Calculated properties

| compound | case | theory | remark | result |
|---|---|---|---|---|
| interstitial H near the interface of SiO2 on Si0.75Ge0.25(001) strained to Si | 0.4 Å into the amorphous SiO2 from interface 1, bonded to 1 Si at charge +1, bonded to 1 Si at charge -1, Fermi level at the VBM of Si0.75Ge0.25, against H2 molecules | DFT-r2SCAN | one site in one model; includes a wider rearrangement of the stack; not checked against measurements | ΔHf (q = -1) 0.97 eV |
| CH3N(CH)N adsorbed on Pt(111) | - | optB88-vdW//rev-vdW-DF2 | the same calculation in rev-vdW-DF2 missed its lab check | formation energy w.r.t. CH₄(g) + NH₃(g) + H₂(g) 3.64 eV |
| cyclo-C(CH₂CH₃)(O)CHCHCHCH adsorbed on Co(0001) | - | r2SCAN+rVV10//rev-vdW-DF2 | the same calculation in rev-vdW-DF2 missed its lab check | formation energy w.r.t. CH₄(g) + H₂O(g) + H₂(g) 6.44 eV |
| CCHCH₂CHCCH₂CH₂CO on the (111) surface of iridium | - | RPBE//rev-vdW-DF2 | the same calculation in rev-vdW-DF2 missed its lab check | formation energy w.r.t. CH₄(g) + H₂O(g) + H₂(g) 9.56 eV |